Calculated properties

When AlMe2(OiPr) adsorbed on α-cristobalite SiO2(101) with 2.4 OSiMe3 and 2.4 OH per nm² (0.61 intact molecules per nm²) is calculated with r²SCAN+rVV10 (remark: not checked against measurements; distant slab atoms move, so it may depend on the cell's size; one of several forms of this termination; counts from the monomer, though the vapour can be largely dimers), the adsorption energy (negative if bound) is -1.14 eV.